{"formula": "AlB2N3", "sg": "Imm2, No. 44", "case": "+2% (010) biaxial strain", "xc": "r2SCAN", "lattice constant a [Å]": 2.779, "lattice constant b [Å]": 8.114, "lattice constant c [Å]": 3.993, "density [g/cm³]": 3.343, "mean distance to the nearest neighbour [Å]": 1.619, "shortest distance from N to its first shell of neighbours [Å]": 1.567}
{"formula": "Cu2GaAl", "sg": "C2/m", "xc": "HSE06", "lowest optical phonon at the zone centre (negative if imaginary) [cm⁻¹]": 98.04}
{"formula": "BaIn2AgZn", "sg": "I4mm, No. 107", "xc": "r2SCAN+D3(BJ)+SOC", "volume [Å³/atom]": 25.4}
{"formula": "Ti3SnC", "sg": "Pm-3m", "xc": "LDA", "volume [Å³/atom]": 14.4}